Compound; Case; Theory; Remark; Result
monoclinic HfO2(001) hydroxylated to 7.6 bridged OH groups/nm²; "surface O atom (bonded to 2 Hf, and to Sn of the adsorbate; 0.6 Å below the adsorbate-free surface's top heavy atom; one of 2 alike) beside the adsorbed product of the step O-H* + Sn(NMe2)4 → O-Sn(NMe2)3* + HNMe2, θ = 0.95 nm⁻²"; HSE06 ΔSCF on r2SCAN+rVV10 geometries; "its lab check passed, but had no case like this; the product may have lower forms"; "O 1s XPS binding energy referred to the vacuum level of the surface before adsorption and calibrated to a single measured peak 534.91 eV; EB(O 1s) − EB(substrate O 1s) -0.41 eV"
monoclinic ZrO2(010) between TiN(001) electrodes with 5.5 more O per nm²; "O atom (bonded to 1 Ti at 1.85 Å and 2 Zr at 2.11 to 2.29 Å; 1.1 Å from the defect's centre; 2.0 Å into the monoclinic ZrO2(010) from the electrode's outer plane) at an O vacancy (2.0 Å into the monoclinic ZrO2(010) from the electrode's outer plane) in a stack"; r2SCAN ΔSCF; "atoms' shifts narrowly missed their lab check; one small model of the interface; includes a wider rearrangement of the stack; atoms move off their sites; the defect has rebonded away from its first site; the oxide's binding energies are probably too high"; XPS binding energy of O 1s with respect to the Fermi level, calibrated to a single experimental line 530.08 eV
α-cristobalite SiO2(101) with 4.9 single silanols per nm²; "surface O atom (bonded to Si, and to Si of the adsorbate; 0.1 Å above the adsorbate-free surface's top heavy atom) beside the adsorbed product of the step O-SiMe2(NMe2)* + H2O → O-SiMe2(OH)* + HNMe2 (earlier: SiMe2(NMe2)2 binds at O-H and loses NMe2 as HNMe2), coverage 0.61 per nm²"; PBEsol ΔSCF on r2SCAN+rVV10 geometries; "its lab check passed, but had no case like this; the product may have lower forms"; "O 1s XPS binding energy referred to the vacuum level of the surface before adsorption and calibrated to a single measured peak 537.62 eV; EB(O 1s) − EB(substrate O 1s) -0.32 eV"
hydroxyl-terminated α-Al2O3(0001) at a bridging OH coverage of 15.3 nm⁻²; "surface O atom (bonded to H and 2 Al, and to Al of the adsorbate; donating 2 H bonds to O; 0.1 Å above the adsorbate-free surface's top heavy atom) beside the adsorbed product of the step O-AlMe2* + O3 → O-AlMe(CH2-OOOH)* (earlier: AlMe3 monomer binds at O-H and loses Me as CH4), θ = 0.73 nm⁻²"; PBEsol ΔSCF on r2SCAN+rVV10 geometries; "its lab check passed, but had no case like this; the product may have lower forms"; "O 1s XPS binding energy referred to the vacuum level of the surface before adsorption and calibrated to a single measured peak 535.90 eV; EB(O 1s) − EB(substrate O 1s) 1.56 eV"
bare Ru(0001) slab; "O atom (in OH; bonded to H, and to 3 Ru of the surface) of reacted MeSO3H (split into CH3O2S (on Ru) and OH (on Ru)), θ = 0.99 nm⁻²"; PBEsol ΔSCF on r2SCAN+rVV10 geometries; "its lab check passed, but had no case like this; other products may be lower"; Fermi-referenced O 1s XPS binding energy calibrated to a single measured peak 531.57 eV
bare (110) face of RuAl; "O atom (bonded to H and C, and to Al of the surface; donating an H bond to O) of intact adsorbed acetylacetone (enol), θ = 1.00 nm⁻²"; RPBE ΔSCF on r2SCAN+rVV10 geometries; its lab check passed, but had no case like this; Fermi-referenced O 1s XPS binding energy calibrated to a single measured peak 532.52 eV
clean (-111)-oriented monoclinic ZrO2 surface; "surface O atom (bonded to H and 2 Zr; 0.1 Å above the adsorbate-free surface's top heavy atom) beside reacted hexafluoroacetylacetone (enol) (split into C5HF6O2 (on Zr) and H (on O)), θ = 0.75 nm⁻²"; HSE06 ΔSCF on r2SCAN+rVV10 geometries; "its lab check passed, but had no case like this; other products may be lower"; "O 1s XPS binding energy referred to the vacuum level of the surface before adsorption and calibrated to a single measured peak 536.71 eV; EB(O 1s) − EB(substrate O 1s) 1.53 eV"
bare (100) face of MgO; "surface O atom (bonded to 4 Mg, and to Si of the adsorbate; 0.5 Å above the adsorbate-free surface's top heavy atom) beside reacted SiMe3Cl (split into C3H9Si (on O) and Cl (on Mg)), θ = 0.71 nm⁻²"; HSE06 ΔSCF on r2SCAN+rVV10 geometries; "its lab check passed, but had no case like this; other products may be lower"; "O 1s XPS binding energy referred to the vacuum level of the surface before adsorption and calibrated to a single measured peak 535.73 eV; EB(O 1s) − EB(substrate O 1s) 2.03 eV"
bare Co(0001); "O atom (bonded to 3 Co of the surface; one of 2 alike) of reacted O2 (split into 2 × O (on Co)), coverage 1.19 per nm²"; RPBE ΔSCF on r2SCAN+rVV10 geometries; other products may be lower; Fermi-referenced O 1s XPS binding energy calibrated to a single measured peak 529.50 eV
fluorinated wurtzite ZnO(10-10), with 11.9 F per nm²; "O atom (in CHO2; bonded to C, and to 2 Zn of the surface) of reacted HCOOH (split into CHO2 (on Zn) and H (on O)), θ = 0.75 nm⁻²"; r2SCAN ΔSCF on r2SCAN+rVV10 geometries; "its lab check passed, but had no case like this; the surface is metastable, as it has a lower form; other products may be lower"; "O 1s XPS binding energy referred to the vacuum level of the surface before adsorption and calibrated to a single measured peak 538.85 eV; EB(O 1s) − EB(substrate O 1s) 1.67 eV; initial-state O 1s chemical shift referenced to the substrate signal 0.42 eV; final-state relaxation term in BE(O 1s) − BE(substrate O 1s) 1.25 eV"
Ti3AlC(001)/m-HfO2(001)/Ti3AlC(001) stack; "O atom (bonded to 3 Hf at 2.04 to 2.24 Å; 4.7 Å into the monoclinic HfO2(001) from the electrode's outer plane) in a stack"; PBEsol ΔSCF on r2SCAN geometries; "atoms' shifts narrowly missed their lab check; one small model of the interface; the stack's own moments are left out; the oxide's binding energies are probably too high"; XPS binding energy of O 1s with respect to the Fermi level, calibrated to a single experimental line 531.58 eV
Si(100)-(2×1), with one OH and one H on each dimer, and every OH on the same side of the row; "surface O atom (bonded to H and Si, and to Al of the adsorbate; 0.1 Å above the adsorbate-free surface's top heavy atom) beside reacted AlMe3 (split into C2H7AlO (with OH from the slab, on O) and CH3 (on Si)), coverage 0.85 per nm²"; PBEsol ΔSCF on r2SCAN+rVV10 geometries; "its lab check passed, but had no case like this; other products may be lower"; O 1s XPS binding energy referred to the vacuum level of the surface before adsorption and calibrated to a single measured peak 537.92 eV
bare (110) face of NiAl; O atom (bonded to C and Si) of intact adsorbed Si(OEt)4, θ = 1.08 nm⁻²; PBEsol ΔSCF on r2SCAN+rVV10 geometries; "its lab check passed, but had no case like this; partly dissociated, with a bond stretched by over 18%; the hole is probably overscreened in this small cell"; Fermi-referenced O 1s XPS binding energy calibrated to a single measured peak 532.25 eV
bare Mo(110) slab; "O atom (in C5H13O2Si; bonded to C and Si, and to 2 Mo of the surface) of reacted Si(nPr)(OMe)3 (split into C5H13O2Si (on Mo) and CH3O (on Mo)), θ = 0.65 nm⁻²"; RPBE ΔSCF on r2SCAN+rVV10 geometries; "its lab check passed, but had no case like this; other products may be lower"; Fermi-referenced O 1s XPS binding energy calibrated to a single measured peak 532.78 eV
O-terminated TiN(111) (1 ML of O on the sites of the next N layer, with H on one third of the O atoms); "O atom (bonded to C and Hf; accepting an H bond from O; one of 4 alike) of intact adsorbed Hf(OMe)4, θ = 1.08 nm⁻²"; PBEsol ΔSCF on r2SCAN+rVV10 geometries; "its lab check passed, but had no case like this; an idealized termination; the hole is probably overscreened in this small cell"; Fermi-referenced O 1s XPS binding energy calibrated to a single measured peak 532.77 eV